Simulation summary

According to r2SCAN, the 197Au Mössbauer effect in La2AuAl7 (P4mm) has a quadrupole splitting (Au) of 0.12 mm/s, a field gradient Vzz (Au) of 1.17 ×10²¹ V/m² and a field gradient's asymmetry (Au) of 0.00.